Calculated properties

| Crystal | System | Functional | Remark | Lower limit of log10 of the uptake-rate ratio Ru(0001)/SiO2 at 250 °C | Upper bound of log_10(r_Ru(0001)/r_SiO2), r = uptake rate, at 250 °C |
|---|---|---|---|---|---|
| bare Ru(0001) vs. a-SiO2 (4.1 OH/nm²) | initial uptake of (benzene)(1,3-cyclohexadiene)ruthenium after the inhibitor bis(dimethylamino)dimethylsilane (100 Pa; a layer with a one-molecule gap in each cell wherever it stays), precursor pressure at the surface 10 Pa | transition-state theory on rev-vdW-DF2//r2SCAN+rVV10 (no better than guessing on published processes) | this method missed its lab check on sticking probabilities; first steps on ideal surfaces, not a film's selectivity; one patch of a glass that a learned potential made; the limits are for a further step that takes 1 s or no time; the slab has a lower form; this approach missed its lab check on selectivity; uptake on Ru(0001) may be too high; uptake on SiO2 is rough | 17.7 | 19.2 |